{"compound": "Fm-3m CrN(100) on R-3m KHoS2(10-14)", "method": "r2SCAN+rVV10 with HSE06 band edges", "remark": "4f levels left out", "hole barrier from CrN into KHoS2 [eV]": 0.97, "electron barrier from KHoS2 into CrN [eV]": -0.60}
{"compound": "film of AgAlS2(103) on AgInS2(103)", "method": "HSE06 hybrid DFT", "remark": "not checked against measurements", "hole barrier from AgAlS2 into AgInS2 [eV]": -0.38, "electron barrier from AgInS2 into AgAlS2 [eV]": 1.35}
{"compound": "Cmc21 Mg2PN3(100) on P42/mnm SnO2(101)", "method": "r2SCAN+rVV10 with HSE06 band edges", "hole barrier from Mg2PN3 into SnO2 [eV]": 1.01, "electron barrier from SnO2 into Mg2PN3 [eV]": 3.30}
{"compound": "film of GdGaO3(100) on Gd2O3(110)", "method": "r2SCAN+rVV10 with HSE06 band edges", "remark": "4f levels left out", "hole barrier from GdGaO3 into Gd2O3 [eV]": -0.75, "electron barrier from Gd2O3 into GdGaO3 [eV]": -0.31}
{"compound": "film of CaGa2As2(10-14) on YOF(0001)", "method": "r2SCAN+rVV10 with HSE06 band edges", "hole barrier from CaGa2As2 into YOF [eV]": 4.92, "electron barrier from YOF into CaGa2As2 [eV]": -1.34}
{"compound": "film of AgInS2(103) on CuInSe2(103), lattice match 3", "method": "r2SCAN+rVV10 with HSE06 band edges", "remark": "not checked against measurements", "hole barrier from AgInS2 into CuInSe2 [eV]": -0.57, "electron barrier from CuInSe2 into AgInS2 [eV]": 0.14}
{"compound": "film of YBO3(100) on Sr3BiN(110)", "method": "r2SCAN+rVV10 with HSE06 band edges", "hole barrier from YBO3 into Sr3BiN [eV]": -4.07, "electron barrier from Sr3BiN into YBO3 [eV]": 2.32}
{"compound": "I4/mmm Sr3Ti2O7(001) on P63/mmc WSe2(0001)", "method": "r2SCAN+rVV10 with HSE06 band edges", "hole barrier from Sr3Ti2O7 into WSe2 [eV]": -0.13, "electron barrier from WSe2 into Sr3Ti2O7 [eV]": 1.91}